DFT results

formula & method & barrier height for holes going from AgAlS2 to BaF2 [eV] & barrier height for electrons going from BaF2 to AgAlS2 [eV] \\
\hline
AgAlS2(101)/BaF2(110) & r2SCAN+rVV10 with HSE06 band edges & 3.40 & -2.25 \\